DFT results

With r2SCAN ΔSCF on r2SCAN+rVV10 geometries, we obtain for a surface Ta atom (bonded to 5 N, and to O and C of the adsorbate; 0.6 Å below the adsorbate-free surface's top heavy atom; one of 2 alike) beside intact adsorbed Mo(CO)6 on clean cubic TaN(100) in a distorted geometry (θ = 0.65 nm⁻²) (remark: its lab check passed, but had no case like this; the thin slab distorts; the surface is metastable, as it has a lower form; the slab is probably too thin, so it may be 0.4 eV off) a Ta 4f7/2 chemical shift referenced to the substrate's own Ta 4f7/2 line of 0.11 eV, an initial-state Ta 4f7/2 chemical shift referenced to the substrate signal of 0.08 eV and a core-hole screening contribution to the Ta 4f7/2 BE shift relative to the substrate signal of 0.03 eV.